Computed values

According to PET-OMat-S+D3(BJ) (machine-learned potential), ordered Mg0.5Zn0.5O [Cm] (-3% biaxial strain in the (001) plane) has a volume of 12 Å3/atom.

According to mBJ, YNbO4 [Cmmm] has a directionally averaged hole effective mass (harmonic mean) of 2.721 mₑ.

According to LDA, TaVO4 [Cmmm] has a net magnetic moment μ of 0.3 μB per atom.

According to PBEsol, BaPbSn2O6 [P4/mmm] (at 5 GPa) has a computed Eg of 1.4 eV.

At the r2SCAN+rVV10 level, ordered Cd0.5Zn0.5SnO2 [Imm2] shows a directionally averaged hole effective mass (harmonic mean) of 0.606 mₑ.

According to SevenNet-0 (machine-learned potential), PbCdSeTe [R3m] (-3% uniaxial strain along [11-20]) has a volume of 31 Å3/atom.

According to PET-OMat-S (machine-learned potential), Ca2FeVO6 [P4/mmm] has a lowest zone-center optical phonon frequency (negative if imaginary) of -260.6 1/cm.

According to PBEsol, Ba3HfSn2O9 [P4/mmm] has a directionally averaged hole effective mass (harmonic mean) of 1.794 mₑ.

At the rev-vdW-DF2 level, WReO6 [P4/mmm] shows a density of states within about 0.2 eV of the Fermi energy of 0.163 states/eV per atom.

At the PBEsol level, TiS [P-6m2] (+2% uniaxial strain along [0001]) shows a lowest zone-center optical phonon frequency (negative if imaginary) of 327.4 1/cm.

At the PET-MAD-S 1.6+D3(BJ) (machine-learned potential) level, Cs2PbCdCl6 [P4/mmm] (+1% biaxial strain in the (001) plane, other dimensions held) shows a strain-induced change in total energy of 1.352 meV atom⁻¹ and a half-trace of the in-plane stress tensor (compression negative) of 0.648 GPa.

According to PET-OMAD-S (machine-learned potential), Na6CSe [Pmmm] (remark: without LO-TO splitting) has a highest phonon wavenumber at q = 0 (without LO–TO splitting) of 307 1/cm.

In the lab, BaF2 (Fm-3m) shows a formation enthalpy of -286.9 kcal/mol (single crystal, 298 K). According to PBEsol, cubic BaF2 [Fm-3m] has an E_form of -3.9 eV atom⁻¹.

According to LDA, Cd6ZnS7 [I-4m2] (-2% biaxial strain in the (110) plane) has a CBM effective mass of 0.12 mₑ.

According to HSEsol, calcite-type GaBO3 has a computed lowest direct bandgap of 6.117 eV.

At the r2SCAN level, double perovskite Rb2AgSbCl6 (+2.4% biaxial strain in the (111) plane, other dimensions held) shows an average nearest-neighbor distance of 2.891 Å, a shortest bond length from Ag to its first coordination sphere of 2.728 Å and a maximum distance from Ag to its first-shell neighbors of 2.728 Å.